First-principles data

With r²SCAN, we obtain for ordered V5Ge1.5Si1.5 (Fmm2) an elastic constant (C11) of 332 GPa, an elastic constant (C12) of 57.2 GPa, an elastic constant (C13) of 60.9 GPa, an elastic constant (C22) of 338 GPa, an elastic constant (C23) of 83.3 GPa and an elastic constant (C33) of 333 GPa.